DFT results

A neutral La self-interstitial in La2PdSi3 (P6/mmm, hexagonal) (24-atom cell) was studied in r²SCAN+SOC, where its density of states within about 0.4 eV of the Fermi level equals 0.387 states/eV per atom.